DFT results

Within DFT-r2SCAN, WNb2CrN4 (space group P-3m1) (remark: not the ground state) is found to have a total magnetic moment per atom of 0.38 Bohr magnetons per atom. MnCoPt3Ni3 (space group P-4m2) (-2.25% biaxial strain in the (001) plane, other dimensions held) was studied in PET-OMat-S (machine-learned potential), where its E_strain equals 15.39 meV atom⁻¹ and its mean in-plane stress (negative in compression) equals -7.480 GPa. Within HSEsol, a 2D slab of PbBr2 is found to have a calculated E_gap of 3.53 eV. Within DFT-HSE06, TiSi3O8 (space group C2) is found to have a calculated E_gap of 6.26 eV.